Q: What does DFT (r2SCAN) give for KNa3FeO3 in Cmc21?
A: The energy of formation is -1.44 eV per atom.

Task: estimate the r2SCAN+U result for barium cobalt oxide (BaCo2O4) in I-4, #82.
Answer: density 4.78 g/cm³ and states at Fermi level 0.09 per eV per atom

Q: What does DFT (r2SCAN) give for cobalt hydride (Co6H) in C2/m, #12?
A: The largest atomic moment is 1.98 μB, the magnetisation is 1.88 T, the size of the spin polarisation at Fermi level is 62 % and the lead of parallel spins over the best other order is 43.5 meV per magnetic atom.

Task: estimate the r2SCAN+rVV10 result for KNiCoSe2 in C222.
Answer: volume 20.3 Å³ per atom

Task: estimate the hybrid DFT (HSE06) result for HfTeSe in P3m1, #156.
Answer: calculated least direct gap 1.32 eV

Q: What does HSEsol give for NaCaBi in F-43m?
A: The calculated least direct gap is 1.60 eV and the density is 4.40 g/cm³.

Task: estimate the DFT (r2SCAN) result for LiMg2Sn intermetallic in Fm-3m, #225.
Answer: energy of formation -0.15 eV per atom

Q: What does DFT (r2SCAN) give for Mn2FeCo2 intermetallic in I4/mmm, #139?
A: The energy of formation is -0.21 eV per atom.